DFT results

Compound; Case; Method; Average silicon–molybdenum distance for the bonds that attach the adsorbate to the surface [Å]; Average carbon–molybdenum distance for the bonds that attach the adsorbate to the surface [Å]; Average nitrogen–molybdenum distance for the bonds that attach the adsorbate to the surface [Å]; Mean Q_Bader of a molecule's largest adsorbed fragment [e]; Change in surface dipole moment per simulation cell from the uninhibited surface (positive when its positive end faces outward) [e Å]
bare Mo(110); inhibitor layer of (dimethylamino)dimethyl(octyl)silane (bound by SiMe2(nOct)(NMe2) → SiC12H28N* + ½ H2), 1.54 nm² cell, 0.7 molecules per nm²; r²SCAN+rVV10; 3.15; 2.39; 2.39; -0.77; 1.00